With HSE06, we obtain for Y incorporated on the Zr sublattice adjacent to Y incorporated on the Zr sublattice in baddeleyite (ZrO2) (remark: the host may rearrange around Y_Zr–Y_Zr(+1)) a (1+/0) thermodynamic transition level above the valence band edge of 0.40 eV and a (1+/0) thermodynamic transition level below the conduction band edge of 4.81 eV.